compound & symmetry & system & theory & ΔH_sol(Mn on Zr site) [eV] & Zr-site substitutional solution enthalpy of Mn at solute saturation [eV] & misfit volume of substitutional manganese on the zirconium sublattice [Å³] \\
\hline
Sc2Zr3N4 & P-3m1, #164 & Mn at infinite dilution & DFT (PBEsol) & 1.57 & 1.75 & -7.3 \\